GGA-PBE predicts that alpha-SnS (010) (Pnma) (t<sub>film</sub> = 4.0 Å) has a mean distance to the nearest neighbour of 2.557 Å, a distance between the film's outermost nuclei of 1.811 Å and a shortest distance between two atoms of 2.557 Å. PBE+D3(BJ) gives an isolated sheet of ordered In<sub>0.5</sub>Ga<sub>0.5</sub>Se (P3m1) (1 ML) a mean distance to the nearest neighbour of 2.572 Å, a height between the outermost atoms of 5.129 Å and a lattice constant a of 3.889 Å. GGA-PBE predicts that Co1 Ni1 Si2 (100) (P2<sub>1</sub>) (t<sub>film</sub> = 4.5 Å) has a mean distance to the nearest neighbour of 2.290 Å, a distance between the film's outermost nuclei of 2.821 Å and a shortest distance between two atoms of 2.271 Å. GGA-PBEsol gives Al1 Mg4 Sb1 (11-20) (R-3m) (t<sub>film</sub> = 4.7 Å) a mean distance to the nearest neighbour of 2.763 Å, a distance between the film's outermost nuclei of 2.554 Å and a shortest distance between two atoms of 2.707 Å. LDA gives Mg1 S1 Se1 Sn1 (11-20) (R3m) (t<sub>film</sub> = 5.9 Å) a mean distance to the nearest neighbour of 2.537 Å, a distance between the film's outermost nuclei of 4.787 Å and a shortest distance between two atoms of 2.452 Å. GGA-PBE predicts that Ca1 N1 P1 Zr1 (11-20) (R3m) (t<sub>film</sub> = 3.5 Å) has a mean distance to the nearest neighbour of 2.231 Å, a distance between the film's outermost nuclei of 2.548 Å and a shortest distance between two atoms of 1.985 Å. LDA gives the (11-20) surface of Cu3Zn (R-3m) (5.1 Å film) a mean distance to the nearest neighbour of 2.417 Å, a distance between the film's outermost nuclei of 3.913 Å and a shortest distance between two atoms of 2.401 Å. GGA-PBEsol predicts that C2 Nb1 Ti1 (10-10) (R-3m) (t<sub>film</sub> = 4.5 Å) has a mean distance to the nearest neighbour of 2.025 Å, a distance between the film's outermost nuclei of 3.391 Å and a shortest distance between two atoms of 2.001 Å. GGA-PBEsol predicts that Co1 Cu1 (001) (P2/m) (t<sub>film</sub> = 18.2 Å) has a mean distance to the nearest neighbour of 2.412 Å, a distance between the film's outermost nuclei of 16.32 Å and a shortest distance between two atoms of 2.363 Å. GGA-PBEsol gives Mo1 N1 W1 (110) (I4<sub>1</sub>md) (t<sub>film</sub> = 6.0 Å) a mean distance to the nearest neighbour of 1.994 Å, a distance between the film's outermost nuclei of 4.865 Å and a shortest distance between two atoms of 1.913 Å. GGA-PBE predicts that a (001) film of Na2CuInP2 (about 7 Å thick, with K for the outermost Na) has a mean distance to the nearest neighbour of 2.803 Å, a height between the outermost atoms of 5.838 Å and a distance from a replaced site to the nearest atom of the rest of the film of 3.219 Å. GGA-PBE gives Au1 P1 S4 (100) (I-4) (t<sub>film</sub> = 9.8 Å) a mean distance to the nearest neighbour of 2.118 Å, a distance between the film's outermost nuclei of 8.661 Å and a shortest distance between two atoms of 2.058 Å. GGA-PBEsol gives Nb1 Si4 Ti1 (110) (F222) (t<sub>film</sub> = 8.3 Å) a mean distance to the nearest neighbour of 2.497 Å, a distance between the film's outermost nuclei of 7.486 Å and a shortest distance between two atoms of 2.439 Å. r²SCAN+D3(BJ) gives an isolated sheet of Bi1 F1 S2 Sr1 (P4/nmm) (1 ML) a mean distance to the nearest neighbour of 2.548 Å, a height between the outermost atoms of 10.76 Å and a lattice constant a of 4.020 Å. GGA-PBEsol predicts that rock-salt GeC (001) (t<sub>film</sub> = 4.3 Å) has a mean distance to the nearest neighbour of 2.094 Å, a distance between the film's outermost nuclei of 2.113 Å and a shortest distance between two atoms of 2.094 Å. GGA-PBEsol predicts that Cu1 S3 Ta1 (001) (Pnma) (t<sub>film</sub> = 17.5 Å) has a mean distance to the nearest neighbour of 2.267 Å, a distance between the film's outermost nuclei of 15.48 Å and a shortest distance between two atoms of 2.244 Å. GGA-PBEsol predicts that the (11-20) surface of AgAl (R-3m) (7.3 Å film) has a mean distance to the nearest neighbour of 2.716 Å, a distance between the film's outermost nuclei of 5.770 Å and a shortest distance between two atoms of 2.684 Å. PBE+D3(BJ) predicts that an isolated sheet of monoclinic InSe (thickness of 3 layers) has a mean distance to the nearest neighbour of 2.683 Å, a height between the outermost atoms of 12.32 Å and a mean spacing of the layers of 4.523 Å. GGA-PBEsol predicts that In1 Se2 Ta1 (11-20) (P-6m2) (t<sub>film</sub> = 8.5 Å) has a mean distance to the nearest neighbour of 2.627 Å, a distance between the film's outermost nuclei of 7.239 Å and a shortest distance between two atoms of 2.444 Å. GGA-PBEsol gives the (110) surface of BC2N (P2221) (5.1 Å film) a mean distance to the nearest neighbour of 1.392 Å, a distance between the film's outermost nuclei of 3.907 Å and a shortest distance between two atoms of 1.353 Å. GGA-PBE predicts that Cu1 Ge1 Ti1 (100) (Cmcm) (t<sub>film</sub> = 3.8 Å) has a mean distance to the nearest neighbour of 2.556 Å, a distance between the film's outermost nuclei of 2.240 Å and a shortest distance between two atoms of 2.555 Å. rev-vdW-DF2 predicts that a sheet of Pb3SiC2 (P3m1) (1 layer) has a mean distance to the nearest neighbour of 2.258 Å, a height between the outermost atoms of 9.042 Å and a lattice constant a of 3.378 Å. r²SCAN gives CsCl-type LiHg (110) (t<sub>film</sub> = 9.2 Å) a mean distance to the nearest neighbour of 2.822 Å, a distance between the film's outermost nuclei of 7.029 Å and a shortest distance between two atoms of 2.798 Å. rev-vdW-DF2 gives a sheet of VCrCl6 (R3) (1 layer) a mean distance to the nearest neighbour of 2.348 Å, a height between the outermost atoms of 2.691 Å and a lattice constant a of 6.003 Å. r²SCAN predicts that Al2 Ga1 Sb3 (010) (Imm2) (t<sub>film</sub> = 6.5 Å) has a mean distance to the nearest neighbour of 2.666 Å, a distance between the film's outermost nuclei of 4.869 Å and a shortest distance between two atoms of 2.654 Å. GGA-PBEsol predicts that the (100) surface of TiGeO4 (Imm2) (3.7 Å film) has a mean distance to the nearest neighbour of 1.766 Å, a distance between the film's outermost nuclei of 2.464 Å and a shortest distance between two atoms of 1.730 Å. GGA-PBE gives Mo1 Nb1 W1 (100) (Fmm2) (t<sub>film</sub> = 6.4 Å) a mean distance to the nearest neighbour of 2.605 Å, a distance between the film's outermost nuclei of 4.888 Å and a shortest distance between two atoms of 2.565 Å. GGA-PBE gives the (100) surface of Cu3Al (Pmmn) (8.5 Å film) a mean distance to the nearest neighbour of 2.582 Å, a distance between the film's outermost nuclei of 6.498 Å and a shortest distance between two atoms of 2.572 Å. GGA-PBE gives Co1 Ni1 Ru1 (11-20) (P3m1) (t<sub>film</sub> = 5.2 Å) a mean distance to the nearest neighbour of 2.416 Å, a distance between the film's outermost nuclei of 3.686 Å and a shortest distance between two atoms of 2.375 Å. r²SCAN predicts that Al1 In2 N1 P2 (11-20) (P3m1) (t<sub>film</sub> = 7.7 Å) has a mean distance to the nearest neighbour of 2.228 Å, a distance between the film's outermost nuclei of 6.822 Å and a shortest distance between two atoms of 2.080 Å. GGA-PBEsol predicts that the (001) surface of α-MoSi2 (I4/mmm) (11.7 Å film) has a mean distance to the nearest neighbour of 2.544 Å, a distance between the film's outermost nuclei of 10.21 Å and a shortest distance between two atoms of 2.499 Å. GGA-PBEsol predicts that Ge4 Nb1 Ti1 (110) (F222) (t<sub>film</sub> = 8.6 Å) has a mean distance to the nearest neighbour of 2.582 Å, a distance between the film's outermost nuclei of 7.728 Å and a shortest distance between two atoms of 2.528 Å.